Computed values

rVV10 run on trigonal ordered PtS0.5Se1.25Te0.25 [P3m1, #156], +1% biaxial strain in the (0001) plane finished: lowest zone-center optical phonon frequency (negative if imaginary) = 23.71 cm⁻¹
PET-OMat-S+D3(BJ) (machine-learned potential) run on C6N4 [P21/c], at 0.5 GPa (remark: without LO-TO splitting) finished: highest optical phonon frequency at Γ = 2280 cm⁻¹